When orthorhombic K2LiGaP2 in Ibam is calculated with PET-OMAD-S (machine-learned potential), the bulk modulus K is 28 GPa.
When orthorhombic Hf2O in Pnnm is calculated with r2SCAN+D3(BJ), the DOS near EF (about ±0.4 eV) is 0.319 states/eV per atom.
When orthorhombic ZrNiB4 in Cmmm is calculated with PET-OMat-S (machine-learned potential), the Hill-averaged shear modulus GH is 149.7 GPa, the aggregate Young's modulus Y (VRH) is 370.1 GPa, the VRH Poisson's ratio is 0.236, the polycrystalline longitudinal sound velocity is 8.502 km/s, the isotropic aggregate VS is 4.998 km/s and the Debye temperature from elastic constants is 795.3 K.
We ran DFT-PBEsol on Cr substituting for Mg in geikielite (MgTiO3) in R-3 (1 in 14) (remark: doubtful) and found that its computed largest energy gap near the Fermi level is 1.873 eV. In experiments on undoped MgTiO3 (R-3), the band gap is 3.7 eV (298 K).
When a (110) slab of tetragonal YScRhPt in P4mm (7.0 Å thick) is calculated with DFT-r2SCAN, the average nearest-neighbor distance is 2.754 Å, the film thickness (nucleus to nucleus) is 5.043 Å and the smallest interatomic separation is 2.613 Å.
We ran DFT-HSE06 on a (100) slab of tetragonal ScMnPt2 in I4/mmm (8.2 Å thick) (remark: doubtful: it includes the strain energy of another functional's geometry) and found that its surface energy per unit area is 1.61 J/m2.
When a two-dimensional structure of monoclinic HgPtCl6 in C2/m (2-layer slab) is calculated with r2SCAN+D3(BJ), the ionization potential (IP) is 7.04 eV.
We ran DFT-PBEsol on monoclinic K3MgZn2As3O12 in C2 (remark: doubtful) and found that its direction-averaged hole mass mh (harmonic mean) is 6.501 m₀.
We ran DFT-r2SCAN on a (110) slab of monoclinic WAlO4 in C2/m (9.7 Å thick) and found that its EA is 4.24 eV.
When lithium substituting for palladium (LiPd) in L12 PdCu3 in Pm-3m (substituted fraction x = 1/8) is calculated with DFT-PBEsol, the lattice parameter a is 3.646 Å, the doped-site bond distance d_avg, averaged over the 12 nearest neighbours is 2.556 Å and the change in average atomic volume is -0.638 %.
When a (100) slab of orthorhombic LuPd2Si in Pnma (10.7 Å thick) is calculated with DFT-r2SCAN, the DOS near EF (about ±0.2 eV) is 0.483 states/eV per atom.
We ran DFT-HSE06 on a (001) slab of orthorhombic BaAg2GeS4 in I222 (15.9 Å thick) and found that its average nearest-neighbor distance is 2.425 Å, its film thickness (nucleus to nucleus) is 14.86 Å and its smallest interatomic separation is 2.214 Å.